## α-cristobalite SiO2(101) with 4.9 single silanols per nm², band of the O-H stretch of OH bonded to Hf and In (mixed with the O-H stretch of OH bonded to Hf; one mode per cell) at the reacting site after the step Hf-O-H* + InMe3 → Hf-O-InMe2* + CH4 (earlier: HfCl4 binds at O-H and loses Cl as HCl, then H2O replaces the grafted group's Cl with OH, releasing HCl (three times)), 1.6 nm² cell
GGA-PBEsol results
remark: the product may have lower forms
mean length of the bonds involved in the stretch: 0.969 angstrom